* Hf3ZrGeSi (C2): r2SCAN meta-GGA crystal density 10.55 g/cm3, average distance from each atom to its closest neighbor 2.754 Å, lattice parameter a 5.263 Å, b-axis length 9.310 Å, cell parameter along the c axis 5.362 Å, cell angle beta (conventional cell) 119.4 degrees
* MgCaTe2 (P4/mmm): GLLB-SC average electron effective mass 0.26 m0
* Cs2TeO4 (I-42m): SCAN+rVV10 heat of formation -1.52 eV/atom
* Be2Si2P3Bi (C2): DFT (PBEsol) heat of formation -0.14 eV/atom